Computed values

Formula; Space group; Case; Theory; Remark; Isotropic ¹⁹F hyperfine coupling a [MHz]; Axial ¹⁹F hyperfine coupling b (A∥ = a + 2b) [MHz]
alpha-alumina; -; C–F defect pair (CAl–FO), charge +1, spin 1/2, about C1 symmetry, nucleus: F with 3 Al at 1.85 to 2.11 Å, part of the defect, 2.97 Å from the atom with the most spin; r2SCAN on HSE06 geometries; in a test radical the isotropic part was over 25% off the all-electron value; 12.6; 2.05
o-hafnium oxide; Pca2_1; F–Y defect pair (FO–YHf), charge -1, spin 1/2, on the O site with 3 Hf at a mean 2.10 Å, about C1 symmetry, nucleus: F with 2 Hf at 2.16 to 2.20 Å and 1 Y at 2.36 Å, part of the defect, 2.16 Å from the atom with the most spin; HSE06; "this charge is never the stable one; the electron may be partly the host's own; in a test radical the isotropic part was over 25% off the all-electron value"; -3.98; 3.73
cubic Y2O3; Ia-3; F on O's site next to a vacancy of Y, charge -1, spin 1/2, on the Y site with 6 O at a mean 2.28 Å, about C1 symmetry, nucleus: F with 3 Y at 2.26 to 2.41 Å, part of the defect, 5.05 Å from the atom with the most spin; PBEsol on HSE06 geometries; "this charge is never the stable one; in a test radical the isotropic part was over 25% off the all-electron value"; 0.03; 0.42
4H-silicon carbide; -; F–Ga defect pair (FC–GaSi), 4H polytype, charge +1, spin 1/2, on the hexagonal site of Si and the quasi-cubic site of C, about C1 symmetry, nucleus: F with 2 Si at 1.87 to 1.88 Å, part of the defect, 2.57 Å from the atom with the most spin; PBEsol on HSE06 geometries; "this charge is never the stable one; in a test radical the isotropic part was over 25% off the all-electron value"; 1717; 51.8